Simulation summary

r2SCAN on r2SCAN+rVV10 geometries run on bare Ru(0001) surface, intact adsorbed HfCp2Me2, adsorbed at an areal density of 0.99/nm² (remark: at best metastable, as a reacted form is lower) finished: work function with the adsorbate = 3.77 eV
r2SCAN on r2SCAN+rVV10 geometries run on Ir(111), with a quarter layer of O in fcc hollows (2×2), reacted Mo(CO)6 (split into C5MoO5 (on Ir and O) and CO (on Ir)), coverage 0.98 per nm² (remark: other products may be lower) finished: work function with the adsorbate = 5.81 eV
r2SCAN on r2SCAN+rVV10 geometries run on bare Mo(110) surface, adsorbed product of the step MoOCl4 → MoOCl3* + Cl*, adsorbed at an areal density of 0.89/nm² (remark: the product may have lower forms) finished: work function with the adsorbate = 4.72 eV